LAK on r²SCAN geometries predicts that an In atom (bonded to 5 O and 1 H; to 5 O without the defect; 1.92 Å from the defect) at an O vacancy holding one H (charge +1; as H on metal; the missing O was bonded to 2 In and 1 Ga; nearest metals Ga at 2.0 Å, In at 2.1 Å, In at 2.7 Å, Ga at 3.0 Å and Zn at 3.3 Å) in low-density non-crystalline InGaZnO4 (mass density 5.53 g/cm³) (remark: such values missed their lab check, which had only other elements; a learned potential made the glass) has a C_Q (e²qQ/h) of ¹¹⁵In of 194 MHz.